## Rb2Nb2P2S11 [P2_1/m]
r²SCAN+rVV10 results
conduction-band effective mass along b: 2.1 m0
me* (7° from [100]): 2.7 m0
effective electron mass at 7° to the ab-plane normal: 14 m0

## Na5Cu3(PO4)4 [P-1]
r2SCAN results
plasma energy: 0.96 eV
rms Fermi velocity ⟨v_F²⟩^(1/2): 2.43 ×10⁵ m/s
product of electrical resistivity ρ and carrier mean free path λ: 129 ×10⁻¹⁶ Ω m²
smallest intraband plasma frequency: 0.08 eV
maximum plasma frequency: 1.64 eV
product of resistivity and electron mean free path along the most favourable axis: 44.1 ×10⁻¹⁶ Ω m²

## Mg6In2Sn [P4_2/mnm]
r2SCAN results
calculated bandgap: 0.00 eV

## K2Sr3Br8 [C2/m]
HSE06 results
calculated bandgap: 5.73 eV

## Ta2IrB2 [Immm]
r2SCAN results
tantalum 5d occupation number per atom: 3.9
barycentre of the filled part of the Ta 5d band referenced to the Fermi energy: -3.32 eV
iridium 5d occupation number per atom: 7.7
barycentre of the filled part of the Ir 5d band referenced to the Fermi energy: -4.27 eV
boron 2p occupation number per atom: 2.6
barycentre of the filled part of the B 2p band referenced to the Fermi energy: -4.78 eV

## Li4V5O10 [P1]
r²SCAN+U results
energy above the convex hull: 42 meV atom⁻¹
calculated density: 4.11 g cm⁻³

## MgHf6Rh5 [Immm]
r2SCAN results
N(EF): 0.57 per eV per atom

## La2YZrP4 [P2/m]
r2SCAN results
electric field gradient (EFG) Vzz at yttrium nuclei: 0.76 ×10²¹ V/m²
EFG asymmetry parameter η at the Y site: 0.66
electric field gradient (EFG) Vzz at zirconium nuclei: -1.43 ×10²¹ V/m²
EFG asymmetry parameter η at the Zr site: 0.80
absolute value of the nuclear quadrupole coupling constant of zirconium: 6.10 MHz
highest-frequency Zr NQR line: 1.67 MHz

## LiBa2AlS4 [P2_1/m]
r²SCAN+rVV10 results
DOS effective mass md* of the conduction band: 0.53 m0
Nc at 300 K: 9.7e+18 cm^-3
energy of the next conduction band above the lowest one: 1.08 eV
hole effective mass: 0.96 m0
mh* (DOS): 1.8 m0
hole effective density of states (Nv) at 300 K: 6.3e+19 cm^-3

## Ba4CaInAl5 [P-6m2]
r2SCAN results
plasma energy: 2.46 eV
rms Fermi velocity ⟨v_F²⟩^(1/2): 3.57 ×10⁵ m/s
product of electrical resistivity ρ and carrier mean free path λ: 31.4 ×10⁻¹⁶ Ω m²
smallest intraband plasma frequency: 2.42 eV
maximum plasma frequency: 2.55 eV
product of resistivity and electron mean free path along the most favourable axis: 30.9 ×10⁻¹⁶ Ω m²

## LaSCl [P4/nmm]
r²SCAN+rVV10 shifted to the HSE06 gap results
direct absorption onset at α = 1 μm⁻¹: 4.05 eV
calculated absorption threshold measured from the band-gap energy: 0.31 eV
direct absorption onset at α = 10 μm⁻¹: 4.14 eV
α_direct at λ = 589 nm: 0.00 per μm
theoretical maximum power conversion efficiency of a 0.5 μm thick solar cell from direct absorption: 0.0 %

## ScZrW4 [F-43m]
r2SCAN results
formation energy: -0.03 eV per atom

## CdIn4P4Se [R3m]
HSE06 results
calculated bandgap: 1.25 eV

## Ta6VPt [Pm-3]
r2SCAN results
absolute value of the spin moment μS at the V site (SOC included): 0.95 Bohr magnetons

## PtBi3 [P2_1/m]
r²SCAN+rVV10 results
Pt–Bi nearest-neighbor distance: 2.79 Å

## Ba8AgO2 [C2/c]
r²SCAN+rVV10 results
barium 5p occupation number per atom: 5.9
barycentre of the filled part of the Ba 5p band referenced to the Fermi energy: -14.36 eV
silver 4d occupation number per atom: 9.9
barycentre of the filled part of the Ag 4d band referenced to the Fermi energy: -5.00 eV
oxygen 2p occupation number per atom: 5.3
barycentre of the filled part of the O 2p band referenced to the Fermi energy: -3.90 eV